DFT-PBEsol predicts that Cs2Rb2BeAsP (R3m) (remark: doubtful) has a static dielectric constant κ of 9.

DFT-PBEsol predicts that Al₂Au₂S₃Se (P1, triclinic) (remark: doubtful) has a static dielectric constant κ of 13.

DFT-PBEsol predicts that Cs4AuCuAs2 (C2/m) (-0.75% uniaxial strain along [100]) (remark: doubtful) has a static dielectric constant κ of 14.

DFT-r2SCAN gives CsBeBrCl2 (Cc) a static dielectric constant κ of 5.

DFT-r2SCAN gives HgGaAlS3Se (P1) a static dielectric constant κ of 11.

DFT-PBEsol gives Ag₄Al₄O₃S₅ (P1, triclinic) a static dielectric constant κ of 10.

DFT-PBEsol predicts that Cl₆InLiNa₂ (R3, rhombohedral) has a static dielectric constant κ of 6.

In the lab, unstrained MoO4Sr (I41/a) shows a static permittivity of 9.49 (ceramic, microwave frequency). DFT-r2SCAN gives scheelite-type MoO₄Sr (I4₁/a, tetragonal) (+4.5% equibiaxial strain in (100)) a static dielectric constant κ of 10.

DFT-PBEsol predicts that CsIF6 (R-3) has a static dielectric constant κ of 8.

DFT-r2SCAN predicts that ordered K₀.₅Na₀.₅C (Pmmn, orthorhombic) has a static dielectric constant κ of 7.

In the lab, LiNb3O8 (P21/c) at ambient pressure shows a static permittivity of 34 (ceramic, at microwave frequency). DFT-r2SCAN gives LiNb₃O₈ (Cm, monoclinic) (P = 8 GPa) a static dielectric constant κ of 23.

Experimentally, unstrained O5Ta2 (phase not stated) has a static permittivity of 27 (293 K). DFT-PBEsol predicts that B-O₅Ta₂ (under biaxial strain of -1.5% in the (001) plane, other dimensions fixed) has a static dielectric constant κ of 31.

DFT-PBEsol predicts that AsCa₂LiNaP (Pm, monoclinic) (periodic 2/2 multilayer) has a static dielectric constant κ of 11.

DFT-r2SCAN predicts that Ba₃GeOS₄ (R3m, rhombohedral) has a static dielectric constant κ of 12.

DFT-PBEsol gives O₇P₄Pd₂S₅ (P1, triclinic) a static dielectric constant κ of 8.

DFT-PBEsol gives Cd₂S₃SeZn₂ (P3m1, trigonal) (remark: doubtful) a static dielectric constant κ of 10.